DFT results

Mg4Pt15Al in P4/mmm, tetragonal by DFT (r2SCAN) -> plasma frequency 5.32 eV, RMS Fermi velocity 4.28 ×10⁵ m/s, ρλ 8.40 ×10⁻¹⁶ Ω m², lowest free-carrier plasma energy 4.60 eV, largest intraband plasma frequency 5.65 eV, resistivity scaling figure of merit ρλ for the best axis 7.37 ×10⁻¹⁶ Ω m²
Y7SbP5 in Cmcm by r2SCAN+rVV10 -> E_form -1.7 eV atom⁻¹
Ba6PtRu2O12Cl2 in P-3m1, trigonal by DFT (r2SCAN) -> n(O 2p) per atom summed over filled states 5.0, DOS-weighted average of E − E_VBM over occupied O 2p states -2.95 eV, n(Cl 3p) per atom summed over filled states 5.8, DOS-weighted average of E − E_VBM over occupied Cl 3p states -3.32 eV
V3O4F2 in P1 by r2SCAN+U shifted to the HSE06 gap -> refractive index n (λ → ∞) 2.82, high-frequency dielectric constant 7.93, real refractive index (589 nm) 2.21, birefringence in the long-wavelength limit 1.217, Δn at 589 nm 0.695, direct absorption edge (α = 1 μm⁻¹) 1.23 eV
WMo2Te4Se2 in P3m1, trigonal by r2SCAN+rVV10 -> avg. Bader charge (W) 1.22 e, avg. Bader charge (Mo) 0.65 e, avg. Bader charge (Te) -0.32 e, avg. Bader charge (Se) -0.62 e
Sr3Cu2Cd2As4 in P-3m1 by DFT (r2SCAN) -> V/N 24 Å³ per atom
ZnGa3Al2 in P-1 by DFT (r2SCAN) -> Ga–Al nearest-neighbor distance 2.71 Å, Zn–Ga nearest-neighbor distance 2.71 Å
Na2TbYSe4 in P2/m, monoclinic by r2SCAN+rVV10 -> avg. Bader charge (Na) 0.86 e, avg. Bader charge (Tb) 1.88 e, avg. Bader charge (Y) 1.97 e, avg. Bader charge (Se) -1.39 e
Heusler ScCu2Al by DFT (r2SCAN) -> lightness (L*) 76, a* 5, colour coordinate b* 19, C* 19
Mg2MnSe3 in Imm2 by r2SCAN+rVV10 -> DOS effective mass md* of the conduction band 0.60 m0, conduction band effective density of states Nc at 300 K 1.2e+19 cm⁻³, ΔE to next CB (same spin) 0.13 eV, mh* 2.4 m0, m*_DOS,h 3.2 m0, effective density of states in the valence band at 300 K 1.5e+20 cm⁻³
C28H20CuN6O8S2 in P-1, triclinic by r2SCAN+rVV10 -> DOS effective mass md* of the conduction band 13 m0, conduction band effective density of states Nc at 300 K 1.1e+21 cm⁻³, ΔE to next CB (same spin) 0.07 eV, separation between the spin-up and spin-down conduction band minima 0.01 eV, mh* 22 m0, m*_DOS,h 6.9 m0
PdPt3Si4 in Pm, monoclinic by DFT (r2SCAN) -> n(Pd 4d) per atom summed over filled states 9.2, occupied Pd 4d band center relative to the Fermi level -4.79 eV, n(Pt 5d) per atom summed over filled states 8.9, occupied Pt 5d band center relative to the Fermi level -5.09 eV, n(Si 3p) per atom summed over filled states 2.7, occupied Si 3p band center relative to the Fermi level -5.11 eV